First-principles data

At the r²SCAN level, Cu2ZnGeTeS3 [Cm, No. 8] (at 300 K) shows a frequency at 50% cumulative lattice thermal conductivity of 36 1/cm and a frequency at 90% cumulative lattice thermal conductivity of 62 1/cm.

According to r2SCAN+U, MgNiO2 [I41/amd, No. 141] has a vibrational contribution to the free energy at 50 K of 68 meV/atom, a vibrational contribution to the free energy at 100 K of 67 meV/atom, a vibrational contribution to the free energy at 200 K of 61 meV/atom, a vibrational contribution to the free energy at 298 K of 49 meV/atom, a vibrational contribution to the free energy at 600 K of -27 meV/atom and a vibrational contribution to the free energy at 1000 K of -182 meV/atom.

According to r²SCAN, Ba2Nb2O7 [Cmc21, No. 36] has a mean atomic volume of 15.0 Å3/atom.

According to HSE06 + SOC, n-type conduction in Ti2InC MAX phase has a 900 K Seebeck coefficient when doped to 1e+18 carriers per cubic centimeter of 16 uV/K, a 900 K Seebeck coefficient when doped to 1e+19 carriers per cubic centimeter of 16 uV/K, a 900 K Seebeck coefficient when doped to 1e+20 carriers per cubic centimeter of 16 uV/K and a 900 K Seebeck coefficient when doped to 1e+21 carriers per cubic centimeter of 15 uV/K.

At the r²SCAN level, scandium(III) sulfide [Pnma, No. 62] (at 300 K) shows a median mean free path Λ of thermal energy carriers of 8.8 nm, a median group velocity of heat-carrying phonons of 2.9 km/s and a median lifetime of heat-carrying phonons of 2.8 ps.

At the r²SCAN level, Al3O3(PO4) [R3m, No. 160] (remark: signs depend on the cell's orientation) shows a d33 coefficient for second-harmonic generation of 0.82 pm/V, a d22 coefficient for second-harmonic generation of -0.51 pm/V and a d31 coefficient for second-harmonic generation of -0.14 pm/V.

According to r²SCAN, HfZr2N3 [P-3m1, No. 164] has an intrinsic resistivity at 300 K of 17.0 micro-ohm cm.

According to r²SCAN, Li8GeO6 [P63cm, No. 185] (remark: without LO-TO splitting) has a highest-frequency Γ mode without LO–TO splitting of 783 1/cm.

According to r2SCAN + SOC, orthorhombic Bi2Se3 [Pnma] (remark: The undoped crystal's own electrons and holes change the coefficient by 10 μV/K or more up to 10¹⁸ per cm³ at 600 K and up to 10¹⁹ at 900 K, and the second set's often at heavier doping and lower temperature too. Those values, of which some even have their sign reversed, hang on the gap, and on giving electrons and holes the same relaxation time. r2SCAN usually makes a gap too narrow. HSE06 gives these bands a gap of 0.99 eV) has a Seebeck coefficient along a at zero doping and T = 600 K of -505 uV/K, a Seebeck coefficient along a at zero doping and T = 900 K of -318 uV/K, an intrinsic b-axis thermopower at 600 K of -208 uV/K, an intrinsic b-axis thermopower at 900 K of -160 uV/K, an intrinsic c-axis thermopower at 600 K of -205 uV/K and an intrinsic c-axis thermopower at 900 K of -140 uV/K.

According to r²SCAN, SrCaLaBiO6 [P-4n2] has an energy above the convex hull of 88 meV/atom, an E_coh per atom of 5.27 eV per atom, a D_calc of 6.39 g/cm3 and a formation enthalpy with spin-orbit coupling of -2.512 eV per atom.

According to HSE06 + SOC, positive charge carriers (holes) in Al2CTe [I-42d, No. 122] has a maximum S²σ/τ at room temperature of 20 ×10¹⁰ W/(m K² s), a maximum S²σ/τ at 600 K of 51 ×10¹⁰ W/(m K² s) and a maximum S²σ/τ at 900 K of 77 ×10¹⁰ W/(m K² s).

At the r2SCAN+rVV10 level, hafnium disulfide [R-3m, No. 166] (at 600 K) shows a median mean free path Λ of thermal energy carriers of 28 nm, a median group velocity of heat-carrying phonons of 2.9 km/s and a median lifetime of heat-carrying phonons of 8.6 ps.